Relaxed structures from a DFT study of Ru substituting for Sc at the coincidence interface of Al3Sc(111) with N-terminated WC-type TaN(0001)

They can include metastable forms and reference structures, such as a clean host or a free molecule. Learned potentials proposed many of the starting structures, and made any amorphous part.

A periodic cell (Al54N48RuSc17Ta36), relaxed in r2SCAN with the first 36 atoms held:
156
Lattice="8.6688 5.0049 0 -8.6688 5.0049 0 -2.8896 1.6683 22.9648" pbc="T T T"
Ta -2.89 1.668 19.296
Ta -7.229 4.173 19.303
Ta -4.33 4.173 19.303
Ta -1.45 4.173 19.303
Ta 1.45 4.173 19.303
Ta -8.669 6.667 19.303
Ta -5.779 6.673 19.296
Ta -2.89 6.667 19.303
Ta 0 6.673 19.296
Ta 2.89 6.667 19.303
Ta -4.339 9.178 19.303
Ta -1.44 9.178 19.303
N -5.779 3.336 20.667
N -2.89 3.285 20.737
N 0 3.336 20.667
N -10.158 5.864 20.737
N -7.18 5.864 20.737
N -4.378 5.864 20.737
N -1.401 5.864 20.737
N 1.401 5.864 20.737
N 4.379 5.864 20.737
N -5.779 8.29 20.737
N -2.89 8.341 20.667
N 0 8.29 20.737
Al -4.363 2.518 21.874
Al -1.417 2.518 21.874
Al -5.779 4.972 21.874
Al 0 4.972 21.874
Al -7.252 7.523 21.874
Al -4.307 7.523 21.874
Al -1.473 7.523 21.874
Al 1.473 7.523 21.874
Al -2.89 9.977 21.874
Sc -8.669 5.004 22.115
Sc -2.89 5.004 22.115
Sc 2.89 5.004 22.115
Sc -2.89 1.669 1.327
Sc -5.779 6.673 1.344
Sc 0.001 6.673 1.328
Al 0.001 1.642 1.441
Al -7.247 4.186 1.441
Al -4.312 4.185 1.442
Al -1.468 4.186 1.435
Al 1.468 4.186 1.441
Al 4.312 4.187 1.439
Al -2.888 6.648 1.44
Al 2.891 6.647 1.438
Al -1.422 9.19 1.436
Al -4.327 2.499 3.78
Al -1.452 2.5 3.778
Al 1.459 2.497 3.811
Sc -8.665 5.008 3.79
Al -5.778 5.018 3.81
Sc -2.891 5.009 3.789
Al 0.001 5.016 3.78
Sc 2.891 5.001 3.787
Al 5.781 5.015 3.778
Al -4.343 7.502 3.81
Al -1.435 7.505 3.779
Al 1.441 7.504 3.78
Al -1.426 0.844 6.16
Al -2.905 3.35 6.163
Al 2.893 3.284 6.229
Sc -0.043 3.366 6.168
Al -1.459 5.85 6.16
Al 1.446 5.822 6.16
Al 4.336 5.821 6.157
Al -7.175 5.871 6.234
Al -4.379 5.874 6.234
Sc 2.893 8.294 6.17
Sc -2.842 8.371 6.166
Al 0.018 8.354 6.163
Sc -2.887 1.67 8.496
Al 0.102 1.692 8.538
Al 1.478 4.068 8.539
Al 4.302 4.064 8.539
Al -7.156 4.244 8.538
Al -4.402 4.245 8.538
Al -1.433 4.166 8.53
Al -2.996 6.697 8.538
Sc 0.002 6.676 8.5
Al 2.891 6.687 8.53
Al -1.454 9.171 8.531
Ru -5.8 6.633 8.755
Sc -2.872 4.995 10.777
Sc 2.89 5.027 10.779
Sc -0.016 10 10.775
Al -4.293 2.496 10.912
Al -1.469 2.472 10.913
Al 1.475 2.485 10.877
Al -5.778 5.039 10.881
Al 0.014 5.042 10.911
Al 5.767 5.039 10.911
Al -4.364 7.49 10.874
Al -1.42 7.478 10.912
Al 1.403 7.5 10.913
N -0.004 3.339 12.024
N -2.884 8.344 12.025
N 2.89 8.337 12.022
N -2.888 3.297 12.112
N -7.186 5.861 12.067
N -4.372 5.862 12.065
N -1.41 5.858 12.111
N 1.411 5.86 12.112
N 4.369 5.86 12.11
N -5.779 8.297 12.062
N -0.001 8.303 12.112
N -1.479 10.862 12.111
Ta -2.889 1.668 13.52
Ta -7.224 4.172 13.49
Ta -4.334 4.172 13.489
Ta -1.448 4.172 13.499
Ta 1.446 4.17 13.489
Ta -8.667 6.672 13.49
Ta -5.779 6.673 13.496
Ta -2.891 6.672 13.489
Ta 0 6.673 13.52
Ta 2.89 6.669 13.499
Ta -4.335 9.174 13.489
Ta -1.441 9.178 13.499
N -5.779 3.336 14.947
N 0 3.336 14.948
N -7.226 5.838 14.948
N -4.332 5.837 14.947
N -5.779 8.344 14.947
N -2.889 8.341 14.948
N -2.89 3.342 14.957
N -10.108 5.837 14.957
N -1.45 5.837 14.957
N 1.45 5.835 14.957
N 4.33 5.835 14.957
N 0.001 8.347 14.958
Ta -2.89 1.668 16.404
Ta -7.223 4.171 16.397
Ta -4.335 4.171 16.397
Ta -1.445 4.17 16.4
Ta 1.445 4.169 16.397
Ta -8.668 6.673 16.398
Ta -5.779 6.673 16.398
Ta -2.891 6.673 16.397
Ta 0 6.673 16.405
Ta 2.89 6.672 16.4
Ta -4.335 9.174 16.397
Ta -1.445 9.175 16.4
N -5.779 3.337 17.845
N -2.89 3.34 17.85
N 0.001 3.336 17.845
N -10.111 5.837 17.85
N -7.226 5.837 17.848
N -4.332 5.837 17.848
N -1.448 5.838 17.85
N 1.448 5.836 17.85
N 4.332 5.837 17.85
N -5.779 8.344 17.848
N -2.89 8.341 17.845
N 0.001 8.345 17.85

A periodic cell (Al54N48RuSc17Ta36), relaxed in r2SCAN with the first 36 atoms held:
156
Lattice="8.6688 5.0049 0 -8.6688 5.0049 0 -2.8896 1.6683 22.9648" pbc="T T T"
Ta -2.89 1.668 19.296
Ta -7.229 4.173 19.303
Ta -4.33 4.173 19.303
Ta -1.45 4.173 19.303
Ta 1.45 4.173 19.303
Ta -8.669 6.667 19.303
Ta -5.779 6.673 19.296
Ta -2.89 6.667 19.303
Ta 0 6.673 19.296
Ta 2.89 6.667 19.303
Ta -4.339 9.178 19.303
Ta -1.44 9.178 19.303
N -5.779 3.336 20.667
N -2.89 3.285 20.737
N 0 3.336 20.667
N -10.158 5.864 20.737
N -7.18 5.864 20.737
N -4.378 5.864 20.737
N -1.401 5.864 20.737
N 1.401 5.864 20.737
N 4.379 5.864 20.737
N -5.779 8.29 20.737
N -2.89 8.341 20.667
N 0 8.29 20.737
Al -4.363 2.518 21.874
Al -1.417 2.518 21.874
Al -5.779 4.972 21.874
Al 0 4.972 21.874
Al -7.252 7.523 21.874
Al -4.307 7.523 21.874
Al -1.473 7.523 21.874
Al 1.473 7.523 21.874
Al -2.89 9.977 21.874
Sc -8.669 5.004 22.115
Sc -2.89 5.004 22.115
Sc 2.89 5.004 22.115
Sc -2.884 1.664 1.307
Sc -5.777 6.67 1.304
Sc 0.004 6.666 1.307
Al 0.004 1.637 1.409
Al -7.25 4.187 1.399
Al -4.302 4.182 1.409
Al -1.469 4.184 1.411
Al 1.473 4.182 1.408
Al 4.309 4.184 1.4
Al -2.882 6.635 1.405
Al 2.895 6.64 1.404
Al -1.414 9.187 1.403
Al -4.308 2.493 3.734
Al -1.43 2.506 3.731
Al 1.443 2.502 3.722
Al -5.77 5.007 3.717
Sc -2.897 5.007 3.739
Al 0.004 4.987 3.733
Sc 2.914 5.011 3.715
Al 5.786 5.006 3.717
Al -4.332 7.495 3.717
Al -1.424 7.487 3.735
Al 1.447 7.5 3.713
Sc 0.005 9.985 3.715
Al 2.931 3.291 6.003
Al -7.165 5.827 6.002
Al 7.175 5.837 6.003
Al 1.424 5.88 6.002
Al -2.898 3.333 6.085
Al -4.332 5.836 6.129
Al -1.447 5.846 6.083
Al 4.342 5.835 6.112
Sc -2.881 8.338 6.087
Al 0.005 8.334 6.11
Sc 2.897 8.336 6.088
Sc 0.012 3.329 6.18
Al 0.012 1.235 8.141
Al 1.825 4.379 8.144
Al -1.772 4.36 8.41
Sc -2.783 1.689 8.478
Al -4.383 4.217 8.536
Al 4.448 4.181 8.509
Sc 0.037 6.573 8.477
Sc -5.866 6.725 8.485
Al -2.954 6.694 8.536
Al 2.993 6.748 8.508
Al -1.459 9.048 8.504
Al 1.495 9.072 8.512
Ru 0.097 3.279 9.291
Sc 2.819 4.966 10.754
Sc -8.672 5.086 10.754
Al 5.768 5.082 10.941
Al 1.373 7.478 10.939
Al -4.207 2.535 10.959
Al -1.506 2.601 11.02
Al -0.116 5.008 11.02
Al -5.681 5.081 10.963
Al -4.351 7.385 10.961
Al -1.41 7.38 10.959
Al 1.444 2.503 11.089
N -5.768 3.342 11.947
N -2.889 8.33 11.947
N 1.406 5.848 12.107
N 4.349 5.849 12.077
N -10.14 5.868 12.108
N -7.198 5.858 12.117
N -4.375 5.863 12.146
N -5.783 8.31 12.119
N -0.002 8.324 12.078
N -2.885 3.295 12.154
N -1.406 5.855 12.154
N -0.011 3.343 12.256
Ta -7.224 4.175 13.494
Ta -4.321 4.18 13.482
Ta -1.464 4.182 13.534
Ta 1.443 4.181 13.548
Ta -8.679 6.67 13.548
Ta -5.781 6.675 13.544
Ta -2.89 6.658 13.482
Ta 0.006 6.684 13.532
Ta 2.893 6.673 13.489
Ta 5.773 6.663 13.532
Ta -4.338 9.173 13.494
Ta -1.442 9.173 13.49
N -5.777 3.338 14.952
N -2.897 3.338 14.972
N -0.005 3.34 15
N -7.228 5.831 14.979
N -4.33 5.837 14.961
N -1.45 5.845 14.972
N 1.453 5.845 14.977
N 4.324 5.834 14.963
N -5.775 8.349 14.98
N -2.89 8.339 14.952
N 0 8.353 14.963
N -1.445 10.835 14.977
Ta -7.223 4.17 16.402
Ta -4.337 4.171 16.399
Ta -1.448 4.173 16.415
Ta 1.446 4.173 16.419
Ta -8.67 6.671 16.419
Ta -5.779 6.673 16.414
Ta -2.891 6.676 16.399
Ta 0 6.677 16.41
Ta 2.89 6.676 16.401
Ta 5.776 6.672 16.411
Ta -4.333 9.175 16.402
Ta -1.447 9.174 16.401
N -5.779 3.337 17.849
N -2.89 8.341 17.849
N -2.893 3.339 17.857
N -0.001 3.337 17.857
N -7.226 5.835 17.858
N -4.331 5.837 17.855
N -1.449 5.84 17.857
N 1.449 5.84 17.858
N 4.331 5.837 17.854
N -5.777 8.345 17.858
N 0 8.345 17.855
N -1.445 10.839 17.858

A slab (Al54N48RuSc17Ta36), relaxed in r2SCAN with the first 36 atoms held:
156
Lattice="8.6688 5.0049 0 -8.6688 5.0049 0 0 0 34.59" pbc="T T F"
Ta 0 1.662 13.432
Ta -7.229 4.173 13.432
Ta -4.33 4.173 13.432
Ta -1.45 4.173 13.432
Ta 1.45 4.173 13.432
Ta 4.33 4.173 13.432
Ta 7.229 4.173 13.432
Ta -5.779 6.672 13.426
Ta -2.89 6.667 13.432
Ta 0 6.672 13.426
Ta 2.89 6.667 13.432
Ta 5.779 6.672 13.426
N -5.779 3.336 14.796
N 0 3.336 14.796
N 5.779 3.336 14.796
N -1.489 0.859 14.867
N 1.489 0.859 14.867
N -2.89 3.285 14.867
N 2.89 3.285 14.867
N -4.378 5.864 14.867
N -1.401 5.864 14.867
N 1.401 5.864 14.867
N 4.379 5.864 14.867
N 0 8.29 14.867
Al -4.363 2.518 16.003
Al -1.417 2.518 16.003
Al 1.417 2.518 16.003
Al 4.362 2.518 16.003
Al -5.779 4.972 16.003
Al 0 4.972 16.003
Al 5.779 4.972 16.003
Al -1.473 7.523 16.003
Al 1.473 7.523 16.003
Sc 0 -0.001 16.244
Sc -2.89 5.004 16.244
Sc 2.89 5.004 16.244
N -1.448 0.842 6.499
N 1.442 0.842 6.499
N -5.783 3.344 6.499
N -2.893 3.344 6.499
N -0.003 3.344 6.499
N 2.886 3.344 6.499
N 5.776 3.344 6.499
N -4.338 5.847 6.499
N -1.448 5.847 6.499
N 1.441 5.847 6.499
N 4.331 5.847 6.499
N -0.003 8.349 6.499
Ta -2.889 1.667 7.559
Ta 0.001 1.667 7.557
Ta -7.223 4.169 7.557
Ta -4.333 4.169 7.557
Ta -1.444 4.169 7.557
Ta 1.446 4.169 7.557
Ta 4.335 4.169 7.557
Ta -5.778 6.672 7.559
Ta -2.889 6.672 7.557
Ta 0.001 6.672 7.559
Ta 2.891 6.672 7.557
Ta -1.444 9.174 7.557
N -2.889 3.334 9.134
N 0.001 3.334 9.134
N 2.891 3.334 9.134
N -7.223 5.837 9.134
N -4.333 5.837 9.134
N -1.444 5.837 9.134
N 1.446 5.837 9.134
N 4.335 5.837 9.134
N 7.225 5.837 9.134
N -2.888 8.339 9.134
N 0.001 8.339 9.134
N 2.891 8.339 9.134
Ta -2.89 1.667 10.534
Ta 0 1.668 10.534
Ta 2.89 1.667 10.534
Ta -7.224 4.17 10.534
Ta -4.334 4.17 10.534
Ta -1.445 4.17 10.534
Ta 1.445 4.17 10.534
Ta 4.335 4.17 10.534
Ta 7.224 4.17 10.534
Ta -2.889 6.673 10.534
Ta 0 6.672 10.534
Ta 2.89 6.673 10.534
N -1.442 0.832 11.995
N -5.779 3.336 11.99
N -2.889 3.338 11.995
N 0 3.336 11.991
N 2.89 3.338 11.995
N -7.226 5.837 11.995
N -4.332 5.837 11.995
N -1.447 5.837 11.995
N 1.448 5.837 11.995
N 4.332 5.837 11.995
N -2.889 8.341 11.99
N 0 8.343 11.996
Sc -5.778 3.336 18.417
Sc 0.002 3.334 18.418
Sc -2.89 8.338 18.418
Al 1.469 0.848 18.525
Al -2.888 3.302 18.522
Al 2.889 3.305 18.524
Al -4.357 5.853 18.526
Al -1.418 5.852 18.524
Al 1.421 5.854 18.525
Al 4.36 5.855 18.524
Al 7.199 5.851 18.526
Al -0.002 8.306 18.521
Sc -2.89 1.668 20.863
Al -0.001 1.671 20.86
Sc 2.889 1.667 20.865
Al -4.337 4.167 20.858
Al -1.438 4.166 20.86
Al 1.442 4.169 20.859
Al 4.337 4.17 20.858
Al 7.215 4.166 20.861
Al -2.889 6.676 20.861
Sc 0 6.673 20.864
Al 2.89 6.682 20.862
Al 1.446 9.173 20.857
Sc 0.002 0.003 23.237
Al -1.441 2.507 23.224
Al 1.436 2.507 23.223
Al 4.342 2.508 23.224
Al -5.78 4.997 23.227
Sc -2.894 5.009 23.237
Al -0.003 5.002 23.227
Sc 2.887 5.002 23.237
Al 5.78 5.002 23.227
Al -1.449 7.511 23.225
Al 1.449 7.508 23.225
Al 4.329 7.508 23.224
Al -1.413 0.823 25.629
Al 1.435 0.832 25.595
Sc -0.014 3.347 25.569
Al 2.889 3.348 25.593
Sc 5.79 3.347 25.57
Al -2.897 3.375 25.626
Al -4.33 5.837 25.594
Al -1.48 5.828 25.631
Al 1.47 5.82 25.631
Al 4.304 5.818 25.628
Sc 2.887 8.328 25.57
Al 0.003 8.381 25.629
Ru 2.888 1.673 27.484
Sc -2.893 1.673 27.901
Sc -0.002 6.679 27.906
Al 0.067 1.655 28.03
Al 1.496 4.119 28.032
Al 4.28 4.118 28.032
Al -7.206 4.252 28.035
Al -4.36 4.25 28.037
Al -2.964 6.66 28.035
Al -1.49 4.2 28.08
Al 7.263 4.202 28.081
Al 2.888 6.627 28.076

A slab (Al54N48RuSc17Ta36), relaxed in r2SCAN with the first 36 atoms held:
156
Lattice="8.6688 5.0049 0 -8.6688 5.0049 0 0 0 34.59" pbc="T T F"
Ta 0 1.662 13.432
Ta -7.229 4.173 13.432
Ta -4.33 4.173 13.432
Ta -1.45 4.173 13.432
Ta 1.45 4.173 13.432
Ta 4.33 4.173 13.432
Ta 7.229 4.173 13.432
Ta -5.779 6.672 13.426
Ta -2.89 6.667 13.432
Ta 0 6.672 13.426
Ta 2.89 6.667 13.432
Ta 5.779 6.672 13.426
N -5.779 3.336 14.796
N 0 3.336 14.796
N 5.779 3.336 14.796
N -1.489 0.859 14.867
N 1.489 0.859 14.867
N -2.89 3.285 14.867
N 2.89 3.285 14.867
N -4.378 5.864 14.867
N -1.401 5.864 14.867
N 1.401 5.864 14.867
N 4.379 5.864 14.867
N 0 8.29 14.867
Al -4.363 2.518 16.003
Al -1.417 2.518 16.003
Al 1.417 2.518 16.003
Al 4.362 2.518 16.003
Al -5.779 4.972 16.003
Al 0 4.972 16.003
Al 5.779 4.972 16.003
Al -1.473 7.523 16.003
Al 1.473 7.523 16.003
Sc 0 -0.001 16.244
Sc -2.89 5.004 16.244
Sc 2.89 5.004 16.244
N -1.449 0.842 6.499
N 1.442 0.842 6.499
N -5.783 3.344 6.499
N -2.893 3.344 6.499
N -0.004 3.344 6.499
N 2.886 3.344 6.499
N 5.776 3.344 6.499
N -4.338 5.847 6.499
N -1.448 5.847 6.499
N 1.441 5.847 6.499
N 4.331 5.847 6.499
N -0.004 8.349 6.499
Ta -2.889 1.667 7.559
Ta 0.001 1.667 7.557
Ta -4.333 4.169 7.557
Ta -1.444 4.169 7.557
Ta 1.446 4.169 7.557
Ta 4.335 4.169 7.557
Ta -5.778 6.672 7.559
Ta -2.889 6.672 7.557
Ta 0.001 6.672 7.559
Ta 2.891 6.672 7.557
Ta -1.444 9.174 7.557
Ta 1.446 9.174 7.557
N -2.889 3.334 9.134
N 0.001 3.334 9.134
N 2.891 3.334 9.134
N -7.223 5.837 9.134
N -4.333 5.837 9.134
N -1.444 5.837 9.134
N 1.446 5.837 9.135
N 4.335 5.837 9.134
N 7.225 5.837 9.134
N -2.888 8.339 9.134
N 0.001 8.339 9.134
N 2.891 8.339 9.134
Ta -2.89 1.667 10.534
Ta 0 1.668 10.534
Ta 2.89 1.667 10.534
Ta -7.224 4.17 10.534
Ta -4.334 4.17 10.534
Ta -1.445 4.17 10.534
Ta 1.445 4.17 10.534
Ta 4.335 4.17 10.534
Ta 7.224 4.17 10.534
Ta -2.889 6.673 10.534
Ta 0 6.672 10.534
Ta 2.89 6.673 10.534
N -1.442 0.832 11.995
N -5.779 3.336 11.99
N -2.889 3.338 11.995
N 0 3.336 11.991
N 2.89 3.338 11.995
N 5.779 3.336 11.99
N -7.226 5.837 11.995
N -4.332 5.837 11.995
N -1.447 5.837 11.995
N 1.448 5.837 11.995
N 4.332 5.837 11.995
N 0 8.343 11.996
Sc -5.779 3.336 18.417
Sc 0 3.335 18.422
Sc 5.779 3.336 18.416
Al -2.892 3.303 18.523
Al 2.89 3.303 18.523
Al -7.196 5.854 18.523
Al -4.359 5.853 18.527
Al -1.419 5.856 18.526
Al 1.42 5.856 18.527
Al 4.359 5.855 18.525
Al 7.196 5.853 18.525
Al 0 8.308 18.523
Sc -2.885 1.672 20.866
Al -0.001 1.678 20.862
Sc 2.882 1.671 20.864
Al -4.341 4.17 20.856
Al -1.439 4.166 20.861
Al 1.436 4.165 20.861
Al 4.338 4.17 20.855
Al -2.893 6.679 20.856
Sc 0 6.665 20.867
Al 2.892 6.68 20.858
Al -1.449 9.171 20.857
Al 1.446 9.171 20.856
Al -4.325 2.5 23.239
Al -1.431 2.513 23.221
Al 1.43 2.512 23.216
Al 4.321 2.5 23.239
Al -5.783 5.018 23.242
Sc -2.906 5.015 23.225
Al -0.003 4.989 23.223
Sc 2.9 5.015 23.224
Al 5.78 5.019 23.243
Al -1.438 7.501 23.24
Al 1.435 7.501 23.24
Sc -0.002 9.997 23.224
Ru 0.008 3.328 25.185
Al -1.399 0.908 25.615
Al 1.395 0.909 25.613
Sc -5.779 3.341 25.55
Al -2.801 3.345 25.615
Al 2.798 3.348 25.612
Sc 5.773 3.34 25.551
Al -4.292 5.816 25.63
Al -1.41 5.759 25.617
Al 1.404 5.764 25.617
Al 4.286 5.815 25.628
Al -0.004 8.401 25.629
Al -0.003 1.749 27.919
Al -1.379 4.135 27.919
Al 1.372 4.134 27.917
Sc -5.736 6.653 27.95
Al -7.249 4.213 28.014
Al -4.299 4.173 28.02
Al 4.291 4.173 28.016
Al 7.237 4.209 28.01
Al 2.866 6.648 28.011
Al -2.872 6.653 28.016
Sc -0.005 6.733 27.952
Sc 5.729 6.652 27.951
